First-principles data

When rhombohedral ScSiSe₃ in R3̄ is calculated with r2SCAN+rVV10, the formation energy from the elements is -1.21 eV atom⁻¹.